Calculated properties

Q: What does DFT (PBEsol) give for orthorhombic SrV3O7 (space group Pmmn)?
A: The maximum spin magnetic moment on a single atom is 0.736 Bohr magnetons.

Task: estimate the HISS result for HNiOCl (space group R3m).
Answer: maximum spin magnetic moment on a single atom 1.739 Bohr magnetons